Calculated properties

HgIn2TeSe3 [Cm]
functional: PET-OMAD-S (machine-learned potential)
G_Hill: 14.95 GPa
VRH-averaged elastic modulus E: 38.72 GPa
highest Gamma-point phonon wavenumber of the calculated cell: 201.6 cm^-1
enthalpy of mixing ΔH_mix from the P-42m end members HgIn2Se4 and HgIn2Te4: 1.447 meV per atom
ν (Hill average): 0.295
longitudinal sound velocity v_l (polycrystalline): 2.862 km s⁻¹

ZrTaFeAl3 [R3m]
functional: EAM (force field)
remark: doubtful: it relaxed to a cell whose proportions differ from the given one's by over 8%
G_Hill: 45.19 GPa
VRH-averaged elastic modulus E: 122.0 GPa
elastic stiffness constant C11: 212.6 GPa
elastic stiffness constant C12: 113.4 GPa
elastic stiffness constant C13: 99.24 GPa
elastic stiffness constant C33: 179.3 GPa

CaMnS2O8 [C2/m]
functional: B3LYP
G_Hill: 31.60 GPa
VRH-averaged elastic modulus E: 79.61 GPa
maximum local spin moment: 4.418 μ_B
ν (Hill average): 0.260
longitudinal sound velocity v_l (polycrystalline): 5.750 km s⁻¹
speed of sound (shear waves, polycrystal): 3.277 km s⁻¹

CsRbCaCl4 [I4mm]
functional: PET-OMat-S (machine-learned potential)
G_Hill: 7.24 GPa
VRH-averaged elastic modulus E: 19.09 GPa
elastic stiffness constant C11: 38.47 GPa
elastic stiffness constant C12: 5.52 GPa
elastic stiffness constant C13: 9.17 GPa
elastic stiffness constant C33: 33.84 GPa

Sr2ScNbO6 [C2/m]
functional: MACE-MPA-0+D3(BJ) (machine-learned potential)
G_Hill: 74.21 GPa
VRH-averaged elastic modulus E: 191.1 GPa
ν (Hill average): 0.287
longitudinal sound velocity v_l (polycrystalline): 6.978 km s⁻¹
speed of sound (shear waves, polycrystal): 3.812 km s⁻¹
θ_D from the mean sound velocity: 534.2 K

SrVP2O8 [C2/m]
functional: DFT (PBEsol)
G_Hill: 49.15 GPa
VRH-averaged elastic modulus E: 120.0 GPa
maximum local spin moment: 0.833 μ_B
ν (Hill average): 0.221
longitudinal sound velocity v_l (polycrystalline): 6.167 km s⁻¹
speed of sound (shear waves, polycrystal): 3.690 km s⁻¹

Fe2Pt3Ni [C2/m]
functional: EAM (force field)
G_Hill: 54.40 GPa
VRH-averaged elastic modulus E: 150.3 GPa
ν (Hill average): 0.382
longitudinal sound velocity v_l (polycrystalline): 4.162 km s⁻¹
speed of sound (shear waves, polycrystal): 1.822 km s⁻¹
θ_D from the mean sound velocity: 262.1 K

Mn5Si [R32]
functional: r2SCAN meta-GGA
remark: doubtful
G_Hill: 63.35 GPa
VRH-averaged elastic modulus E: 157.6 GPa
elastic stiffness constant C11: 164.4 GPa
elastic stiffness constant C12: 68.20 GPa
elastic stiffness constant C13: 63.32 GPa
elastic stiffness constant C33: 210.0 GPa

IrNi [P4/mmm]
functional: PET-OMAD-S (machine-learned potential)
G_Hill: 140.8 GPa
VRH-averaged elastic modulus E: 362.2 GPa
elastic stiffness constant C11: 488.5 GPa
elastic stiffness constant C12: 195.5 GPa
elastic stiffness constant C13: 210.9 GPa
elastic stiffness constant C33: 353.8 GPa

In3AlP3Bi [R3m]
functional: DFT (PBEsol)
G_Hill: 27.12 GPa
VRH-averaged elastic modulus E: 70.54 GPa
elastic stiffness constant C11: 98.21 GPa
elastic stiffness constant C12: 40.40 GPa
elastic stiffness constant C13: 35.93 GPa
elastic stiffness constant C33: 110.2 GPa

InB3N4 [P-4m2]
functional: PET-OMat-S (machine-learned potential)
G_Hill: 184.1 GPa
VRH-averaged elastic modulus E: 451.2 GPa
elastic stiffness constant C11: 575.3 GPa
elastic stiffness constant C12: 67.23 GPa
elastic stiffness constant C13: 157.5 GPa
elastic stiffness constant C33: 551.1 GPa

BeHg3Te3S [R3m]
functional: PET-OMat-S (machine-learned potential)
G_Hill: 14.62 GPa
VRH-averaged elastic modulus E: 38.97 GPa
highest Gamma-point phonon wavenumber of the calculated cell: 514.8 cm^-1
enthalpy of mixing ΔH_mix from the P-43m end members BeHg3Te4 and BeHg3S4: 13.60 meV per atom
ν (Hill average): 0.333
longitudinal sound velocity v_l (polycrystalline): 2.884 km s⁻¹